Computed values

When the gas-phase reaction Hf(N(CH3)2)3Cp → Hf(N(CH3)2)3 + Cp is calculated with PBE0-D3(BJ) (remark: not checked against measurements), the reaction enthalpy at 298 K is 406.7 kJ/mol and the reaction entropy ΔS at T = 298 K and p = 1 bar is 214 J/(mol K).

We ran RPBE//PBE0-D3(BJ) on the gas-phase reaction CH3OH → CH2OH + H (remark: not checked against measurements) and found that its reaction enthalpy at 298 K is 373.0 kJ/mol.

When the gas-phase reaction V(NMe2)4 + H2O → V(NMe2)3(OH) + HNMe2 is calculated with PBE0-D3(BJ) (remark: not checked against measurements), the reaction enthalpy at 298 K is -24.4 kJ/mol and the reaction entropy ΔSr (298 K, 1 bar) is 44 J/(mol K).

When the gas-phase reaction Zn(iPr)2 + HF → Zn(iPr)F + C3H8 is calculated with r2SCAN-D4//PBE0-D3(BJ) (remark: not checked against measurements), the reaction enthalpy at 298 K is -130.3 kJ/mol.

We ran optB88-vdW//PBE0-D3(BJ) on the gas-phase reaction CH3C(CH2)NCH2 → CH2CNCH2 + CH3 (remark: not checked against measurements) and found that its reaction enthalpy at 298 K is 337.6 kJ/mol.

We ran PBE0-D3(BJ) on the gas-phase reaction TiCp(NMe2)3 + H2O → TiCp(NMe2)2(OH) + HNMe2 (remark: not checked against measurements) and found that its reaction enthalpy at 298 K is -51.1 kJ/mol and its reaction entropy ΔSr (298 K, 1 bar) is 24 J/(mol K).

When the gas-phase reaction Mg(nPr)2 → MgH(nPr) + propene is calculated with PBE0-D3(BJ) (remark: not checked against measurements), the reaction enthalpy at 298 K is 100.0 kJ/mol and the reaction entropy ΔSr (298 K, 1 bar) is 170 J/(mol K).

When the gas-phase reaction SiH3(iPr) → SiH2 + C3H8 is calculated with ωB97M-V//PBE0-D3(BJ), the reaction enthalpy at 298 K is 214.8 kJ/mol, the reaction Gibbs energy, ΔrG, at T = 298 K and p = 1 bar is 170 kJ/mol, the reaction Gibbs energy, ΔrG, at T = 500 K and p = 1 bar is 140 kJ/mol and the reaction Gibbs energy, ΔrG, at T = 700 K and p = 1 bar is 111 kJ/mol.

When the exchange reaction NbBr5(g) + Zn(C2H5)2(g) → Nb(C2H5)Br4(g) + Zn(C2H5)Br(g) is calculated with PW6B95-D3(BJ)//ωB97X-D3(BJ) (remark: not checked against measurements), the enthalpy of reaction at 298 K is -66.6 kJ/mol.

We ran CCSD(T)//PBE0-D3(BJ) on the gas-phase reaction Ru(acac)2(CO)2 → Ru(acac)(CO)2 + acac (acac: acetylacetonate) (remark: not checked against measurements) and found that its reaction enthalpy at 298 K is 319.4 kJ/mol.

When the exchange reaction WOCl4(g) + AlH3(g) → WH(O)Cl3(g) + AlH2Cl(g) is calculated with PW6B95-D3(BJ)//ωB97X-D3(BJ) (remark: not checked against measurements), the enthalpy of reaction at 298 K is -83.2 kJ/mol.

We ran ωB97M-V//PBE0-D3(BJ) on the gas-phase reaction AlH2(tBu) → AlH + isobutane (remark: not checked against measurements) and found that its reaction enthalpy at 298 K is 84.7 kJ/mol, its reaction Gibbs energy, ΔrG, at T = 298 K and p = 1 bar is 49 kJ/mol, its reaction Gibbs energy, ΔrG, at T = 500 K and p = 1 bar is 24 kJ/mol and its reaction Gibbs energy, ΔrG, at T = 700 K and p = 1 bar is 1 kJ/mol.